Computed values

When Ge (Fd-3m) with Mg on 1.56% of the Ge sites (6.8×10²⁰ cm⁻³) (periodic array of neutral dopants, at the undoped r2SCAN lattice, no spin-orbit coupling, conduction band edge taken at L) is calculated with HSE06 on r2SCAN geometries (remark: not checked against measurements; the band is ill-defined at some k-points; the mass is rough, as the band is strongly mixed), the Fermi-surface band velocity as a fraction of the undoped band's, corrected for folding by the dopant superlattice is 0.90.
When Be-doped SiGe (F-43m, 6.25% of Si sites substituted, 1.5×10²¹ cm⁻³) (ordered alloy phase, periodic dopants in the neutral charge state, undoped r2SCAN lattice vectors, spin-orbit effects omitted) is calculated with r²SCAN (remark: not checked against measurements), the Fermi-surface band velocity as a fraction of the undoped band's, corrected for folding by the dopant superlattice is 0.99, the Bloch character of the unfolded band at the Fermi energy is 80 %, the Be character of the band at the Fermi surface is 3.4 % and the fraction of the band on the replaced host atom prior to doping, at the Fermi surface is 2.6 %.
When α-Ga2O3 (R-3c) with Si on 3.12% of the Ga sites (1.3×10²¹ cm⁻³) (periodic array of neutral dopants, at the undoped r2SCAN lattice, no spin-orbit coupling) is calculated with HSE06 on r2SCAN geometries (remark: not checked against measurements), the Fermi-surface band velocity as a fraction of the undoped band's, corrected for folding by the dopant superlattice is 1.01, the Bloch character of the unfolded band at the Fermi energy is 99 %, the Si character of the band at the Fermi surface is 0.8 % and the fraction of the band on the replaced host atom prior to doping, at the Fermi surface is 1.6 %.
We ran TASK on r2SCAN geometries on MgZnO2 (Pmc21) with Si on 6.25% of the Zn sites (1.3×10²¹ cm⁻³) (ordered alloy, periodic array of neutral dopants, at the undoped r2SCAN lattice, no spin-orbit coupling) (remark: not checked against measurements) and found that its Fermi-surface band velocity as a fraction of the undoped band's, corrected for folding by the dopant superlattice is 0.99, its Bloch character of the unfolded band at the Fermi energy is 93 %, its Si character of the band at the Fermi surface is 0.8 % and its fraction of the band on the replaced host atom prior to doping, at the Fermi surface is 2.0 %.
When InGaZnO4:B (R3m) at a doping concentration of 7.7×10²⁰ cm⁻³ (6.25% of Ga replaced) (ordered uncharged dopants of point symmetry m, crystal with separate gallium and zinc layers, r2SCAN-optimized lattice of the undoped material, spin-orbit effects ignored) is calculated with LAK on r2SCAN geometries (remark: not checked against measurements), the relative conduction band velocity at EF assuming one electron per dopant (doped over undoped, with the dopant-array band-folding correction) is 1, the unfolded CB spectral weight at EF assuming 1 e⁻ per dopant is 94 %, the B character of the conduction band at the Fermi level corresponding to one electron per dopant is 0.4 % and the fraction of the conduction band on the replaced host atom prior to doping, at the filling level for one electron per dopant is 1.0 %.
We ran r²SCAN on Y-substituted In2O3 (Ia-3, 1.56% of In atoms replaced, dopant density 4.8×10²⁰ cm⁻³) (periodically repeated neutral dopants, site with 6 O neighbors and point symmetry 2, r2SCAN lattice constants of the pristine host, no SOC) (remark: not checked against measurements; another form is close in energy, and other methods may prefer it) and found that its relative conduction band velocity at EF assuming one electron per dopant (doped over undoped, with the dopant-array band-folding correction) is 0.99, its unfolded CB spectral weight at EF assuming 1 e⁻ per dopant is 98 %, its Y character of the conduction band at the Fermi level corresponding to one electron per dopant is 0.3 % and its fraction of the conduction band on the replaced host atom prior to doping, at the filling level for one electron per dopant is 0.9 %.
When HfS2 (P-3m1) with 5.56% of the S sites occupied by Br (1.7×10²¹ cm⁻³) (layered bulk, neutral dopants in a periodic supercell, undoped r2SCAN+rVV10 lattice parameters, without SOC) is calculated with LAK on r2SCAN+rVV10 geometries (remark: not checked against measurements), the Fermi-surface band velocity as a fraction of the undoped band's, corrected for folding by the dopant superlattice is 0.95, the Bloch character of the unfolded band at the Fermi energy is 95 %, the Br character of the band at the Fermi surface is 0.7 % and the fraction of the band on the replaced host atom prior to doping, at the Fermi surface is 1.4 %.
We ran r2SCAN on r2SCAN+rVV10 geometries on 2H-MoTe2 (P63/mmc) with Tc on 4.17% of the Mo sites (5.4×10²⁰ cm⁻³) (bulk layered crystal, periodic array of neutral dopants, at the undoped r2SCAN+rVV10 lattice, site symmetry mm2, no spin-orbit coupling) (remark: not checked against measurements; another form is close in energy, and other methods may prefer it) and found that its relative conduction band velocity at EF assuming one electron per dopant (doped over undoped, with the dopant-array band-folding correction) is 0.91, its unfolded CB spectral weight at EF assuming 1 e⁻ per dopant is 78 %, its Tc character of the conduction band at the Fermi level corresponding to one electron per dopant is 10 % and its fraction of the conduction band on the replaced host atom prior to doping, at the filling level for one electron per dopant is 3.1 %.
When hexagonal SiC (4H, P6₃mc) containing 7.6×10²⁰ Pb atoms/cm³ in place of 1.56% of the C atoms (neutral dopant in a periodic supercell, hexagonal site with 4 Si neighbors, undoped r2SCAN lattice parameters, 3m site symmetry, without SOC) is calculated with HSE06 on r2SCAN geometries (remark: not checked against measurements; another form is close in energy, and other methods may prefer it), the relative conduction band velocity at EF assuming one electron per dopant (doped over undoped, with the dopant-array band-folding correction) is 0.97, the unfolded CB spectral weight at EF assuming 1 e⁻ per dopant is 95 %, the Pb character of the conduction band at the Fermi level corresponding to one electron per dopant is 2.9 % and the fraction of the conduction band on the replaced host atom prior to doping, at the filling level for one electron per dopant is 0.3 %.
We ran TASK on r2SCAN geometries on tantalum-doped TiO2 in the anatase (I41/amd) structure (Ta on 1.56% of Ti sites, 4.6×10²⁰ Ta atoms per cm³) (periodic neutral impurities, r2SCAN lattice of the undoped host, spin-orbit coupling neglected) (remark: not checked against measurements) and found that its Fermi-surface band velocity as a fraction of the undoped band's, corrected for folding by the dopant superlattice is 1, its Bloch character of the unfolded band at the Fermi energy is 99 %, its Ta character of the band at the Fermi surface is 0.4 % and its fraction of the band on the replaced host atom prior to doping, at the Fermi surface is 1.5 %.
When MgZnO2 (Pmc21) with Mo on 6.25% of the Mg sites (1.3×10²¹ cm⁻³) (ordered alloy, periodic array of neutral dopants, at the undoped r2SCAN lattice, site symmetry 1, no spin-orbit coupling) is calculated with HSE06 on r2SCAN geometries (remark: not checked against measurements; another form is close in energy, and other methods may prefer it), the Fermi-surface band velocity as a fraction of the undoped band's, corrected for folding by the dopant superlattice is 0.96, the Bloch character of the unfolded band at the Fermi energy is 90 %, the Mo character of the band at the Fermi surface is 7.5 % and the fraction of the band on the replaced host atom prior to doping, at the Fermi surface is 0.6 %.
We ran r2SCAN on r2SCAN+rVV10 geometries on fluorine-doped 2H-MoSe2 (P63/mmc) at a doping level of 3.2×10²⁰ atoms/cm³ (1% Se-site substitution) (bulk layered material, dopants in the neutral charge state, periodically repeated, pristine-host r2SCAN+rVV10 cell, Cs (m) point symmetry at the dopant site, without SOC) (remark: not checked against measurements; another form is close in energy, and other methods may prefer it) and found that its relative conduction band velocity at EF assuming one electron per dopant (doped over undoped, with the dopant-array band-folding correction) is 0.96, its unfolded CB spectral weight at EF assuming 1 e⁻ per dopant is 95 %, its F character of the conduction band at the Fermi level corresponding to one electron per dopant is 0.4 % and its fraction of the conduction band on the replaced host atom prior to doping, at the filling level for one electron per dopant is 0.2 %.
When I-doped ZnSe (F-43m, 6.25% of Se sites substituted, 1.4×10²¹ cm⁻³) (periodic neutral impurities, r2SCAN lattice of the undoped host, spin-orbit coupling neglected) is calculated with TASK on r2SCAN geometries (remark: not checked against measurements), the Fermi-surface band velocity as a fraction of the undoped band's, corrected for folding by the dopant superlattice is 1.02, the Bloch character of the unfolded band at the Fermi energy is 94 %, the I character of the band at the Fermi surface is 2.2 % and the fraction of the band on the replaced host atom prior to doping, at the Fermi surface is 2.7 %.
We ran LAK on r2SCAN geometries on Zn2SnO4 (P4122) with Ga at 3.12% of the Zn positions and a dopant density of 7.7×10^20 cm^-3 (periodically repeated neutral dopants, site with 6 O neighbors and point symmetry 2, r2SCAN lattice constants of the pristine host, no SOC) (remark: not checked against measurements; another form is close in energy, and other methods may prefer it) and found that its Fermi-surface band velocity as a fraction of the undoped band's, corrected for folding by the dopant superlattice is 1, its Bloch character of the unfolded band at the Fermi energy is 99 %, its Ga character of the band at the Fermi surface is 1.2 % and its fraction of the band on the replaced host atom prior to doping, at the Fermi surface is 0.6 %.
We ran HSE06 on r2SCAN geometries on 4H-SiC (P63mc) doped with cadmium to 1.3×10²¹ cm⁻³ (2.78% of the carbon sites) (neutral dopant in a periodic supercell, hexagonal site with 4 Si neighbors, undoped r2SCAN lattice parameters, 3m site symmetry, without SOC) (remark: not checked against measurements; another form is close in energy, and other methods may prefer it) and found that its ratio of doped to undoped valence-band velocity, folding-corrected, at the level for one hole per dopant is 0.91, its spectral weight retained by the unfolded valence band at the level one hole per dopant would reach is 77 %, its Cd character of the VB at the one-hole-per-dopant Fermi level is 0.3 % and its valence-band character on the replaced host atom in the undoped crystal at the one-hole-per-dopant Fermi level is 2.1 %.
When wurtzite CdSe (P63mc) with In on 2.78% of the Cd sites (4.9×10²⁰ cm⁻³) (periodic array of neutral dopants, at the undoped r2SCAN+rVV10 lattice, no spin-orbit coupling) is calculated with LAK on r2SCAN geometries (remark: not checked against measurements), the Fermi-surface band velocity as a fraction of the undoped band's, corrected for folding by the dopant superlattice is 0.94, the Bloch character of the unfolded band at the Fermi energy is 79 %, the In character of the band at the Fermi surface is 14 % and the fraction of the band on the replaced host atom prior to doping, at the Fermi surface is 1.3 %.
When heavily La-doped ZnO (P6₃mc) at a doping level of 5.9×10²⁰ cm⁻³ (1.39% of Zn replaced) (periodic neutral impurities, r2SCAN lattice of the undoped host, spin-orbit coupling neglected) is calculated with TASK on r2SCAN geometries (remark: not checked against measurements), the Fermi-surface band velocity as a fraction of the undoped band's, corrected for folding by the dopant superlattice is 0.99, the Bloch character of the unfolded band at the Fermi energy is 97 %, the La character of the band at the Fermi surface is 0.7 % and the fraction of the band on the replaced host atom prior to doping, at the Fermi surface is 0.7 %.
We ran LAK on r2SCAN geometries on Sb-doped ZnTe (F-43m, 6.25% of Te sites substituted, 1.1×10²¹ cm⁻³) (periodic doping, neutral charge state, lattice vectors held at pristine r2SCAN+rVV10 values, SOC off) (remark: not checked against measurements; the mass is rough, as the band is strongly mixed) and found that its Fermi-surface band velocity as a fraction of the undoped band's, corrected for folding by the dopant superlattice is 1.02.
When GaP (F-43m) with Al replacing 3.12% of the Ga atoms (7.7×10²⁰ cm⁻³) (periodic neutral impurities, r2SCAN lattice of the undoped host, spin-orbit coupling neglected) is calculated with HSE06 on r2SCAN geometries (remark: not checked against measurements), the relative conduction band velocity at EF assuming one electron per dopant (doped over undoped, with the dopant-array band-folding correction) is 1, the unfolded CB spectral weight at EF assuming 1 e⁻ per dopant is 99 %, the Al character of the conduction band at the Fermi level corresponding to one electron per dopant is 1.2 % and the fraction of the conduction band on the replaced host atom prior to doping, at the filling level for one electron per dopant is 1.9 %.
When Zn2SnO4 (P4122) with Al at 3.12% of the Zn positions and a dopant density of 7.7×10^20 cm^-3 (neutral dopant in a periodic supercell, site coordinated by 6 O, undoped r2SCAN lattice parameters, without SOC) is calculated with LAK on r2SCAN geometries (remark: not checked against measurements), the Fermi-surface band velocity as a fraction of the undoped band's, corrected for folding by the dopant superlattice is 0.99, the Bloch character of the unfolded band at the Fermi energy is 99 %, the Al character of the band at the Fermi surface is 0.4 % and the fraction of the band on the replaced host atom prior to doping, at the Fermi surface is 0.6 %.
We ran LAK on r2SCAN geometries on InAs (F-43m) with P replacing 1.56% of the As atoms (2.8×10²⁰ cm⁻³) (periodic doping, neutral charge state, lattice vectors held at pristine r2SCAN+rVV10 values, SOC off) (remark: not checked against measurements) and found that its relative conduction band velocity at EF assuming one electron per dopant (doped over undoped, with the dopant-array band-folding correction) is 1, its unfolded CB spectral weight at EF assuming 1 e⁻ per dopant is 100 %, its P character of the conduction band at the Fermi level corresponding to one electron per dopant is 0.8 % and its fraction of the conduction band on the replaced host atom prior to doping, at the filling level for one electron per dopant is 0.6 %.
We ran LAK on r2SCAN geometries on InAs (F-43m) with Sb replacing 3.12% of the As atoms (5.6×10²⁰ cm⁻³) (periodic doping, neutral charge state, lattice vectors held at pristine r2SCAN+rVV10 values, SOC off) (remark: not checked against measurements) and found that its relative conduction band velocity at EF assuming one electron per dopant (doped over undoped, with the dopant-array band-folding correction) is 1, its unfolded CB spectral weight at EF assuming 1 e⁻ per dopant is 97 %, its Sb character of the conduction band at the Fermi level corresponding to one electron per dopant is 1.3 % and its fraction of the conduction band on the replaced host atom prior to doping, at the filling level for one electron per dopant is 1.2 %.
We ran TASK on r2SCAN geometries on CdTe (F-43m) with Al replacing 6.25% of the Cd atoms (9.0×10²⁰ cm⁻³) (periodic doping, neutral charge state, lattice vectors held at pristine r2SCAN+rVV10 values, SOC off) (remark: not checked against measurements) and found that its Fermi-surface band velocity as a fraction of the undoped band's, corrected for folding by the dopant superlattice is 0.98, its Bloch character of the unfolded band at the Fermi energy is 94 %, its Al character of the band at the Fermi surface is 4.1 % and its fraction of the band on the replaced host atom prior to doping, at the Fermi surface is 3.6 %.
When P-4m2 Si3Ge with 1.9×10²⁰ Sb atoms/cm³ occupying 0.521% of the Si positions (ordered (non-random) alloy, ordered array of neutral dopants, site adjacent to 2 Si and 2 Ge atoms, undoped-host r2SCAN cell, site point group C2v, SOC off) is calculated with TASK on r2SCAN geometries (remark: not checked against measurements; another form is close in energy, and other methods may prefer it), the Fermi-surface band velocity as a fraction of the undoped band's, corrected for folding by the dopant superlattice is 1, the Bloch character of the unfolded band at the Fermi energy is 99 %, the Sb character of the band at the Fermi surface is 1.5 % and the fraction of the band on the replaced host atom prior to doping, at the Fermi surface is 0.4 %.
We ran LAK on r2SCAN geometries on InGaZnO4:H (R3m) at a doping concentration of 4.9×10²⁰ cm⁻³ (1% of O replaced) (layered crystal, Ga and Zn never sharing a layer, neutral dopant supercell, site bonded to 1 Ga and 3 Zn, cell not relaxed after doping (undoped r2SCAN lattice), no spin-orbit) (remark: not checked against measurements) and found that its Fermi-surface band velocity as a fraction of the undoped band's, corrected for folding by the dopant superlattice is 0.93, its Bloch character of the unfolded band at the Fermi energy is 96 %, its H character of the band at the Fermi surface is 0.3 % and its fraction of the band on the replaced host atom prior to doping, at the Fermi surface is 0.4 %.
When heavily Be-doped ZnO (P6₃mc) at a doping level of 5.9×10²⁰ cm⁻³ (1.39% of Zn replaced) (periodic neutral impurities, r2SCAN lattice of the undoped host, spin-orbit coupling neglected) is calculated with LAK on r2SCAN geometries (remark: not checked against measurements), the relative conduction band velocity at EF assuming one electron per dopant (doped over undoped, with the dopant-array band-folding correction) is 0.99, the unfolded CB spectral weight at EF assuming 1 e⁻ per dopant is 99 %, the Be character of the conduction band at the Fermi level corresponding to one electron per dopant is 0.2 % and the fraction of the conduction band on the replaced host atom prior to doping, at the filling level for one electron per dopant is 0.7 %.
When GaN (space group P63mc) doped with 2.7×10²¹ cm⁻³ Sb (6.25% of the N sublattice) (periodic neutral impurities, r2SCAN lattice of the undoped host, spin-orbit coupling neglected) is calculated with TASK on r2SCAN geometries (remark: not checked against measurements), the relative conduction band velocity at EF assuming one electron per dopant (doped over undoped, with the dopant-array band-folding correction) is 0.93, the unfolded CB spectral weight at EF assuming 1 e⁻ per dopant is 51 %, the Sb character of the conduction band at the Fermi level corresponding to one electron per dopant is 0.6 % and the fraction of the conduction band on the replaced host atom prior to doping, at the filling level for one electron per dopant is 4.0 %.
We ran HSE06 on r2SCAN geometries on B-doped InGaZnO4 (R3m, 11.1% of Ga sites substituted, 1.4×10²¹ cm⁻³) (ordered uncharged dopants of point symmetry m, crystal with separate gallium and zinc layers, r2SCAN-optimized lattice of the undoped material, spin-orbit effects ignored) (remark: not checked against measurements; another form is close in energy, and other methods may prefer it) and found that its relative conduction band velocity at EF assuming one electron per dopant (doped over undoped, with the dopant-array band-folding correction) is 0.97, its unfolded CB spectral weight at EF assuming 1 e⁻ per dopant is 89 %, its B character of the conduction band at the Fermi level corresponding to one electron per dopant is 0.8 % and its fraction of the conduction band on the replaced host atom prior to doping, at the filling level for one electron per dopant is 1.8 %.
When the β polymorph of Ga2O3 (C2/m) with 6.3×10²⁰ phosphorus atoms per cm³ in place of 1.67% of its gallium atoms (ordered array of neutral impurities, 4 nearest-neighbor O, pure host's r2SCAN lattice, local symmetry Cs, spin-orbit coupling neglected) is calculated with r²SCAN (remark: not checked against measurements), the Fermi-surface band velocity as a fraction of the undoped band's, corrected for folding by the dopant superlattice is 0.99, the Bloch character of the unfolded band at the Fermi energy is 98 %, the P character of the band at the Fermi surface is 0.4 % and the fraction of the band on the replaced host atom prior to doping, at the Fermi surface is 0.8 %.
When Ga-doped MgZnO2 (Pmc2₁) with 3.12% of the Mg sites replaced by Ga (6.6×10²⁰ cm⁻³) (ordered alloy phase, periodic dopants in the neutral charge state, undoped r2SCAN lattice vectors, spin-orbit effects omitted) is calculated with TASK on r2SCAN geometries (remark: not checked against measurements), the Fermi-surface band velocity as a fraction of the undoped band's, corrected for folding by the dopant superlattice is 0.99, the Bloch character of the unfolded band at the Fermi energy is 92 %, the Ga character of the band at the Fermi surface is 4.2 % and the fraction of the band on the replaced host atom prior to doping, at the Fermi surface is 0.3 %.
We ran LAK on r2SCAN+rVV10 geometries on rhenium-doped 2H-MoTe2 (P63/mmc) at a doping level of 2.6×10²⁰ atoms/cm³ (2% Mo-site substitution) (no SOC, bulk layered, periodic neutral dopants at the undoped r2SCAN+rVV10 lattice constants, mm2 site) (remark: not checked against measurements; another form is close in energy, and other methods may prefer it) and found that its relative conduction band velocity at EF assuming one electron per dopant (doped over undoped, with the dopant-array band-folding correction) is 0.98, its unfolded CB spectral weight at EF assuming 1 e⁻ per dopant is 96 %, its Re character of the conduction band at the Fermi level corresponding to one electron per dopant is 1.7 % and its fraction of the conduction band on the replaced host atom prior to doping, at the filling level for one electron per dopant is 1.5 %.
We ran r²SCAN on P-4m2 InAlP2 with 3.4×10²⁰ Ge atoms/cm³ occupying 3.12% of the In positions (ordered alloy phase, periodic dopants in the neutral charge state, undoped r2SCAN lattice vectors, spin-orbit effects omitted) (remark: not checked against measurements) and found that its relative conduction band velocity at EF assuming one electron per dopant (doped over undoped, with the dopant-array band-folding correction) is 0.98, its unfolded CB spectral weight at EF assuming 1 e⁻ per dopant is 86 %, its Ge character of the conduction band at the Fermi level corresponding to one electron per dopant is 4.7 % and its fraction of the conduction band on the replaced host atom prior to doping, at the filling level for one electron per dopant is 1.4 %.